DFT results

An O atom (bonded to 1 Ga and 3 Zn; 3.02 Å from the defect) at interstitial H (charge -1; as H on metal; nearest metals Ga at 1.6 Å, Zn at 2.1 Å, Ga at 3.2 Å, Zn at 3.4 Å and In at 3.7 Å) in low-density amorphous InGaZnO4 (4.75 g/cm³) was studied in DFT (r2SCAN) (remark: such values missed their lab check; a learned potential made the glass; usually not the lowest form at this charge), where its ¹⁷O quadrupole coupling constant (C_Q) equals 1.65 MHz and its ηQ equals 0.20.